Simulation summary

[DFT (LDA)] CaAg2SiSeS3 (#1) (remark: doubtful: it relaxed to a cell whose proportions differ from the given one's by over 8%): mixing energy relative to CaAg2SiSe4 and CaAg2SiS4 in the I222 structure = 3.353 meV per atom
[MACE-MPA-0 (machine-learned potential)] CaAg2SiSe3S (P1) (remark: doubtful: the cell and its end members may not have kept one structure): mixing energy relative to CaAg2SiSe4 and CaAg2SiS4 in the I222 structure = 2.136 meV per atom